With DFT (PBEsol), we obtain for GB diffusion of H in fcc Ir, Σ9 (221)[1-10] symmetric tilt boundary (remark: the same calculation in r2SCAN missed its lab check) an activation energy Q for diffusion parallel to [1-10], incl. any defect formation of 0.18 eV, an activation energy Q for diffusion parallel to [11-4], incl. any defect formation of 0.97 eV, a change in diffusion activation energy from bulk to boundary (direction of lowest activation energy) of -0.25 eV and an Ea,gb(min) − Ea,bulk + ΔE_seg of -1.07 eV.